Calculated properties

TASK predicts that 1T-PtS2 has an electron effective mass m* of 0.34 m0.
HSE06 predicts that MgZrIrAl in No. 216 has an electron effective mass m* of 1.13 m0.
rev-vdW-DF2 gives P2Se3 in No. 14 (remark: doubtful: it relaxed to a cell whose proportions differ from the given one's by over 8%) an electron effective mass m* of 0.72 m0.
PBEsol gives AgBi2S3F in No. 11 an electron effective mass m* of 0.51 m0.
PBEsol predicts that K2TlPO4 in No. 44 (remark: doubtful) has an electron effective mass m* of 1.09 m0.
PBEsol predicts that MgCdZn3Te5 in R3m has an electron effective mass m* of 0.09 m0.
rVV10 predicts that a 2D sheet of ZrSe2 in No. 166 (1-layer slab) has an electron effective mass m* of 0.38 m0.
SCAN+rVV10 gives Al2InSi3C3N3 in P31m an electron effective mass m* of 0.37 m0.
SOGGA gives CaCuAuSiSe4 in C2 (remark: doubtful: the gap is so narrow that the bands may be inverted) an electron effective mass m* of 0.24 m0.
AM05 gives BaCa3Mg4P4H4 in No. 107 an electron effective mass m* of 0.38 m0.
LDA gives NaRhSe2 in R-3m an electron effective mass m* of 0.24 m0.
r2SCAN gives TaNb3O10 in No. 6 (remark: doubtful) an electron effective mass m* of 0.78 m0.